When the gas-phase dissociation GeMe3(OiPr) → GeMe2(OiPr) + CH3 is calculated with ωB97M-V//ωB97X-D3(BJ) (remark: not checked against measurements), the ΔE_diss(0 K) is 3.41 eV.
When In-doped wurtzite AlN with In on 16.7% of cation sites ((0001) film, in-plane biaxial strain +1%, a single quasi-random Al40In8N48 configuration) is calculated with DFT-r2SCAN (remark: not checked against measurements), the longitudinal wave velocity along the c axis at constant electric displacement is 9.39 km s⁻¹.
When tricarbonyl(cycloheptatriene)molybdenum adsorbed on a full inhibitor layer of acetylacetone (enol) (bound by Hacac + OH* → C5H7O2* + H2O; 3.6 per nm²), less one molecule per cell, on amorphous Al2O3 surface with an OH density of 7.2 nm⁻² (cell footprint 1.11 nm², gas pressure set to 10 Pa) is calculated with transition-state theory on optB88-vdW//r²SCAN+rVV10 (remark: not checked against measurements; one patch of a glass that a learned potential made; the slab has a lower form; with estimated vibrations), the log10 θeq of the intact molecule at 250 °C, neglecting reactions is -6.3.
We ran ωB97M-V without VV10//ωB97X-D3(BJ) on gaseous InCl(NMe3) (name: chloro(trimethylamine)indium) (remark: not checked against measurements) and found that its mean static electronic polarisability is 16.4 Å^3.